Calculated properties

* aluminum orthoarsenate (AlAsO4) (space group Cmmm, #65), temperature: 300, grain: 20: Boltzmann equation in PET-MAD, on a structure that the potential relaxed and DFT didn't κ_C/(κ_P + κ_C) at 300 K (phonon BTE, ML potential) 0.66 %, 4-phonon scattering normalised by total scattering for heat-transporting modes at 300 K (phonon Boltzmann equation, MLFF) 2.9 %, Λ_50 at 300 K (phonon BTE, MLIP) 65.0 nm, a-axis lattice thermal conductivity at 300 K (BTE, machine-learned potential) 24.57 W/(m K), κ_lat along the b axis at 300 K from the phonon Boltzmann equation with a machine-learned potential 47.95 W/(m K), κ_L along c at 300 K (MLIP-BTE) 63.06 W/(m K)
* MgFe2PdO6 (space group R3), (0001) surface: r²SCAN+U specific surface energy 1.35 J/m^2
* BCaCl3F4Ge (space group R-3, #148): r²SCAN+rVV10 total magnetic moment per atom 0.00 Bohr magnetons per atom
* HLaS (space group P-6m2, #187): DFT (r2SCAN) bulk modulus K 82 GPa
* Ga2NbO12TaTi2 (010) (space group Cmm2, #35): r²SCAN+rVV10 specific surface energy 1.26 J/m^2
* F6GeO18S6Se2Te2 (space group P-1, #2): G0W0 with the Bethe-Salpeter equation (from r²SCAN) computed E_g^opt (G0W0+BSE) 2.05 eV, lowest direct exciton energy (G0W0+BSE) 2.06 eV, computed binding energy of the exciton associated with the optical gap 1.61 eV
* AgHg2Pd5 (112) (space group P4/mmm, #123): DFT (r2SCAN) specific surface energy 1.19 J/m^2
* B6La3Ru8 (space group Fmmm, #69): DFT (r2SCAN) V/N 14.0 Å3/atom